Simulation summary

## amorphous SiO2 with 4.1 OH per nm², etch step (*O)3SiF + CHF3(g) → (*O)2SiF2 + *OCHF2 (CHF3 breaking the Si-O back bond), at the Si that starts bonded to F at 1.58, O at 1.60, O at 1.61 and O at 1.63 Å, whose 1.63 Å bond breaks, 1.45 nm² cell
HSE06-D3(BJ)//r2SCAN+rVV10 with a CCSD(T) cluster correction results
remark: not checked against measurements; one patch of a glass that a learned potential made; one site of one small amorphous model; the reference surface relaxed to a lower form; the surface is metastable, as it has a lower form
adsorption energy before reaction (negative if bound): -0.30 eV
reaction energy (from the separated reactants to the product): -1.37 eV

## clean Si(001)-2×1 with +3.0% in-plane biaxial strain, reaction SiHCl3(g) → SiHCl2* + Cl* (dissociative adsorption; the two halves go to the two atoms of one dimer) at whichever two nearby dimer atoms give the lowest path (bare Si and bare Si), A = 2.51 nm² per surface cell
rev-vdW-DF2//r2SCAN+rVV10 results
remark: not checked against measurements
adsorption energy before reaction (negative if bound): -0.38 eV
reaction energy (from the separated reactants to the product): -2.33 eV

## fluorine-passivated Si$_{0.5}$Ge$_{0.5}$(100)-2×1 surface with a single F bonded to every dimer atom, etch step (*GeF)(*Si)2SiF + HF(g) → (*GeF)(*Si)SiF2 + *SiH (HF breaking the Si-Si back bond), reactant geometry at Si: r(Si–F) = 1.60, r(Si–Si) = 2.35 and 2.36, r(Si–Ge) = 2.47 Å, scissile bond 2.36 Å, A$_{cell}$ = 1.22 nm²
rev-vdW-DF2//r2SCAN+rVV10 results
remark: not checked against measurements; one random arrangement of the alloy
adsorption energy before reaction (negative if bound): -0.52 eV
reaction energy (from the separated reactants to the product): -0.79 eV

## (100)-oriented β-ZrF$_4$ surface, ligand transfer F* + CCl4 → Cl* + CFCl3, which hands Cl to a top Zr atom (originally bonded to 6 F), surface area of 1.54 nm² per cell
r2SCAN+rVV10 results
remark: not checked against measurements
adsorption energy before reaction (negative if bound): -0.58 eV
reaction energy (from the separated reactants to the separated products): -0.01 eV
reaction energy (from the separated reactants to the adsorbed products, before desorption): -0.19 eV
desorption energy of the gaseous product: 0.18 eV